Calculated properties

| Crystal | Symmetry | Method | Electrons per atom (filled shells, Ni 3d) | Band centre from the valence band top (filled shells, Ni 3d) [eV] | Electrons per atom (filled shells, O 2p) | Band centre from the valence band top (filled shells, O 2p) [eV] |
|---|---|---|---|---|---|---|
| NiGdRbO3 | Cmcm, No. 63 | r2SCAN+U | 8.2 | -3.58 | 5.1 | -2.15 |